Calculated properties

[DFT-r2SCAN] Ga₂Zn₂Mn₃ (C2/m), (1 0 0) facet, 9.0 Å film (remark: doubtful: it includes the strain energy of another functional's geometry): γ_surf = 1.3 J/m²
[r2SCAN+D4] InAgMg₂S₄ (Cm), (0 1 0) facet, 6.1 Å film: γ_surf = 0.7 J/m²